Calculated properties

low-cristobalite SiO2(101) carrying 4.9 surface-bound Cl per nm², reaction aniline → NHPh* + H* (by N-H scission, opening one of the surface's Si-O bonds), slab cell with a surface area of 1.63 nm² by r2SCAN+rVV10 -> Bader charge of the reacting O atom at the transition state -1.57 e, Bader charge of the reacting Si atom at the transition state 3.24 e, Bader charge of the reacting N atom at the transition state -1.48 e, Bader charge of the reacting H atom at the transition state 0.56 e
single W adatom on Mo(110) covered by one pseudomorphic Nb layer by PBEsol (remark: the same calculation in r2SCAN+rVV10 missed its lab check on metal adatoms; the added element's arrangement is assumed) -> energy of adsorption from the free atom (negative for stable adsorption) -6.237 eV
Y-doped ferroelectric HfO2 (Pca21, 6.25% cation substitution, 1.56% of O sites vacant for charge compensation) with dopants filling adjacent (001) cation planes one after another, no applied stress or strain, modeled with a Hf30Y2O63 cell by r2SCAN+rVV10 -> average Bader charge per Y atom 2.22 e, average Bader charge per Hf atom 2.73 e, average Bader charge per O atom -1.37 e
ZrB2 (#191), W solute, rich limits from the elemental reference phases or the onset of spontaneous vacancy formation, neglecting secondary compound phases by RPBE on r2SCAN geometries (remark: not checked against measurements; may not be converged with the cell's size; this route is in doubt) -> equilibrium activation energy for diffusion by the interstitial mechanism, relative to its most stable site (Zr-rich limit) 11.80 eV, equilibrium activation energy for diffusion by the interstitial mechanism, relative to its most stable site (B-rich limit) 14.79 eV
bare monoclinic HfO2(-111), F atom (bonded to W, and to Hf of the surface; one of 2 alike) of intact adsorbed WF6, coverage 0.76 per nm² by r2SCAN ΔSCF on r2SCAN+rVV10 geometries (remark: its lab check passed, but had no case like this; at best metastable, as a reacted form is lower) -> fluorine 1s ionisation energy referred to the adsorbate-free surface's vacuum level after calibration against a single measured line 690.26 eV
electron-impact ion-pair formation from gas-phase IrO2 giving IrO⁺ and O⁻ by CCSD(T)//ωB97X-D3(BJ) (remark: not checked against measurements; some of this molecule's thresholds have a large triples correction; includes a large, rough spin-orbit shift) -> thermochemical reaction threshold ΔE(0 K) 13.60 eV
the gas-phase dissociation RuI3 → RuI2 + I by PBE0-D3(BJ)//ωB97X-D3(BJ) (remark: not checked against measurements) -> bond dissociation energy D_0 1.68 eV
amorphous InGaZnO4 (cooled at 270 K/ps), Zn atom (bonded to 4 O; 3.95 Å from the defect) at an O vacancy holding two H (charge 0; as two H on metals; the missing O was bonded to 2 In and 2 Zn; nearest metals Zn at 1.8 Å, Zn at 2.0 Å, In at 2.2 Å, Ga at 3.4 Å and Ga at 3.5 Å) by LAK on r2SCAN geometries (remark: such values missed their lab check; a learned potential made the glass; includes a lasting rearrangement of the glass) -> zinc-67 quadrupolar coupling C_Q -14.3 MHz
clean TiN(100) surface, F atom (bonded to Ti of the surface) of the adsorbed product of the step MoF6 → MoF5* + F*, coverage 0.86 × 10¹⁴ cm⁻² by r2SCAN on r2SCAN+rVV10 geometries (remark: the program warned about the relaxation's electronic state; may be in another magnetic state; the product may have lower forms) -> ground-state q_Bader(F) -0.65 e
excess Na atom in non-crystalline Zn2SiO4, E_F = (E_VBM + E_CBM)/2 by PBEsol on r2SCAN geometries (remark: not checked against measurements; a learned potential made the glass) -> thermodynamically stable charge state 1 e
bare Re(0001), etch step SF6(g) → 3 F (each on 1 Re) + SF3 (near the surface, with no covalent bond to it), where the SF3 is held as a cation (SF6 breaking its S-F bond), 1.05 nm² cell by RPBE//r2SCAN+rVV10 (remark: not checked against measurements) -> adsorption energy of the unreacted molecule (negative = exothermic) 0.22 eV, reaction energy with the separated reactants as the zero of energy -2.15 eV
gas-phase electron-impact dissociative ionization e + HfCl3I → HfCl3⁺ + I + 2e by ωB97M-V//ωB97X-D3(BJ) (remark: not checked against measurements) -> thermochemical reaction threshold ΔE(0 K) 11.37 eV
diamond cubic Si (#227), S(Si)–Sn(Si) complex, charge 0, atom: Si with 3 Si at 2.33 to 2.34 Å and 1 S at 2.43 Å, 2.4 Å from the defect by PBEsol ΔSCF on r2SCAN geometries (remark: such values missed their lab check; one k-point can split like atoms by about 0.3 eV; the frozen core may make Si's shifts 10 to 20% too large; less sure, as charge may have moved towards the hole) -> Si 2p core-level shift relative to the perfect crystal 0.11 eV
VSi2 (P6222), (10-11) surface, outer planes as cut: Si2/Si/VSi/V at depths of 0.0/0.6/1.1/1.7 Å by optB88-vdW//rev-vdW-DF2 (remark: not checked against measurements) -> E_vac − E_F 5.14 eV [expt.: VSi2 (P6222): work function 3.2 eV (298 K)]
isolated Be⁰–Cr⁰ atom pair, lowest-energy state found, classical scattering from the repulsive branch, as a function of c.m. collision energy by scalar-relativistic LDA (remark: not checked against measurements) -> momentum transfer cross-section σ_mt at a collision energy of 100 eV 1.66 Å², momentum transfer cross-section σ_mt at a collision energy of 300 eV 0.883 Å², momentum transfer cross-section σ_mt at a collision energy of 1000 eV 0.362 Å², momentum transfer cross-section σ_mt at a collision energy of 3000 eV 0.140 Å²
amorphous gallium zinc oxide with an atomic Ga:Zn ratio of 2:1, Ga atom (bonded to 4 O at 1.80 to 1.93 Å) (the lower in coupling of 2 such), pristine structure from quench run 2 by LAK on r2SCAN geometries (remark: such values missed their lab check; a learned potential made the glass; the sign means little, as η is near 1) -> ⁷¹Ga QCC (C_Q) -23.6 MHz